First-principles data

Crystal	System	Functional	Remark	Eth (thermochemical, 0 K) [eV]
gas-phase dissociative ionization e⁻ + GeMe3(NEt2) → GeMe3⁺ + NEt2 + 2 e⁻	-	ωB97M-V//ωB97X-D3(BJ)	not checked against measurements	9.41
dissociative electron attachment to gas-phase WOCl3 yielding O⁻ and WCl3	-	CCSD(T)//ωB97X-D3(BJ)	not checked against measurements; some of this molecule's thresholds have a large triples correction	5.67
gas-phase dissociative ionization e⁻ + SiMe2(OEt) → SiMe2 + OEt⁺ (rearranged) + 2 e⁻	-	r²SCAN-D4//ωB97X-D3(BJ)	not checked against measurements	10.27
the gas-phase dissociative ionization e⁻ + MoF2Cl2 → MoF2Cl + Cl⁺ + 2 e⁻	-	r²SCAN-D4//ωB97X-D3(BJ)	not checked against measurements	16.60
gas-phase dissociative ionization e⁻ + FeCp(SiH3)(CO) → Fe(SiH3)(CO) + Cp⁺ + 2 e⁻	-	PBE0-D3(BJ)//ωB97X-D3(BJ)	not checked against measurements	11.29
the gas-phase dissociative ionization e⁻ + Zn(OtBu) → Zn⁺ + OtBu + 2 e⁻	-	r²SCAN-D4//ωB97X-D3(BJ)	not checked against measurements	10.80
gas-phase dissociative electron attachment e⁻ + NEtMe2 → NEtMe + CH3⁻	parent molecule: ethyldimethylamine	r²SCAN-D4//ωB97X-D3(BJ)	not checked against measurements	2.97
dissociative electron attachment to gas-phase HfCl2Br yielding Cl⁻ and HfClBr	-	r²SCAN-D4//ωB97X-D3(BJ)	not checked against measurements	1.84
O-atom loss on electron ionization of gaseous SO2F2 (products: SOF2⁺ + O + 2 e⁻)	-	CCSD(T)//ωB97X-D3(BJ)	not checked against measurements	16.37
the gas-phase dissociative ionization e⁻ + BClBr → BBr + Cl⁺ + 2 e⁻	-	ωB97M-V//ωB97X-D3(BJ)	not checked against measurements	16.47
gas-phase ion-pair formation e⁻ + Ti(vinyl)4 → Ti(vinyl)3⁺ + C2H3⁻ + e⁻	-	ωB97M-V//ωB97X-D3(BJ)	not checked against measurements	8.05
gas-phase dissociative ionization e⁻ + Zn(allyl)2 → Zn(allyl)⁺ + allyl + 2 e⁻	-	r²SCAN-D4//ωB97X-D3(BJ)	not checked against measurements	9.10
the gas-phase ion-pair formation e⁻ + Sb(SiMe3)3 → Sb(SiMe3)2⁻ + SiMe3⁺ + e⁻	-	r²SCAN-D4//ωB97X-D3(BJ)	not checked against measurements	7.15
gas-phase dissociative electron attachment e⁻ + CMe2 → CMe + CH3⁻	-	PBE0-D3(BJ)//ωB97X-D3(BJ)	not checked against measurements; a ground state's spin is unsure	3.57
SH⁻ formation from gaseous SiCl2(SH) by electron-induced ion-pair dissociation, leaving SiCl2⁺	-	ωB97M-V//ωB97X-D3(BJ)	not checked against measurements	9.23
the gas-phase dissociative electron attachment e⁻ + MgBr(OH) → Mg(OH)⁻ + Br	-	CCSD(T)//ωB97X-D3(BJ)	not checked against measurements	3.02
gas-phase dissociative ionization e⁻ + BH2(NMe2) → BH(NMe2)⁺ + H + 2 e⁻	-	PBE0-D3(BJ)//ωB97X-D3(BJ)	not checked against measurements	10.83
the gas-phase dissociative ionization e⁻ + InOI → InI + O⁺ + 2 e⁻	-	CCSD(T)//ωB97X-D3(BJ)	not checked against measurements	15.91
S-atom loss on electron ionization of gaseous S3 (products: S2⁺ + S + 2 e⁻)	parent molecule: trisulfur	CCSD(T)//ωB97X-D3(BJ)	not checked against measurements; spin-contaminated	11.80
dissociative (e,2e) reaction of gas-phase InHCl2 leading to neutral InCl2 and the H⁺ ion	-	r²SCAN-D4//ωB97X-D3(BJ)	not checked against measurements	16.34
gas-phase ion-pair formation e⁻ + Zn(OH)(acac) → Zn(OH)⁺ + acac⁻ + e⁻	acac: acetylacetonato	PBE0-D3(BJ)//ωB97X-D3(BJ)	not checked against measurements	10.03
gas-phase ion-pair formation e⁻ + ZrCl(OEt) → ZrCl⁺ + OEt⁻ + e⁻	-	r²SCAN-D4//ωB97X-D3(BJ)	not checked against measurements; a ground state's spin is unsure	10.15
gas-phase dissociative ionization e⁻ + ZnEtF → ZnF⁺ + C2H5 + 2 e⁻	-	CCSD(T)//ωB97X-D3(BJ)	not checked against measurements	12.48
ion-pair dissociation of gaseous B(NH3) into B⁻ and NH3⁺ by electron impact	-	PBE0-D3(BJ)//ωB97X-D3(BJ)	not checked against measurements; the neutral has a lower form	10.29
the gas-phase dissociative electron attachment e⁻ + V(OiPr)2 → V(OiPr)⁻ + OiPr	-	PBE0-D3(BJ)//ωB97X-D3(BJ)	not checked against measurements	4.12
EI fragmentation RhCl(CO)2 + e⁻ → [CO]⁺ + RhCl(CO) + 2e⁻ (gas phase)	-	ωB97M-V//ωB97X-D3(BJ)	not checked against measurements; a ground state's spin is unsure	15.84
gas-phase dissociative electron attachment e⁻ + pyridine → C5H4N (SMILES [c]1ccncc1) + H⁻	-	r²SCAN-D4//ωB97X-D3(BJ)	not checked against measurements	3.84
the gas-phase dissociative ionization e⁻ + RuO(OH)2 → RuO(OH) + OH⁺ + 2 e⁻	-	CCSD(T)//ωB97X-D3(BJ)	not checked against measurements; some of this molecule's thresholds have a large triples correction; a ground state's spin is unsure	16.23
the gas-phase dissociative ionization e⁻ + GaH2(OEt) → GaH2⁺ + OEt + 2 e⁻	-	CCSD(T)//ωB97X-D3(BJ)	not checked against measurements; a structure keeps a stray imaginary mode	11.14
dissociative attachment of a free electron to GeBr3 (gas phase, products GeBr2⁻ and Br)	-	ωB97M-V//ωB97X-D3(BJ)	not checked against measurements	-0.24
gas-phase ion-pair formation e⁻ + InMe2(NiPr2) → InMe(NiPr2)⁺ + CH3⁻ + e⁻	-	ωB97M-V//ωB97X-D3(BJ)	not checked against measurements	8.23
gas-phase dissociative ionization e⁻ + NEtMe → C2H5⁺ + NMe + 2 e⁻	parent molecule: ethylmethylaminyl radical	r²SCAN-D4//ωB97X-D3(BJ)	not checked against measurements	11.16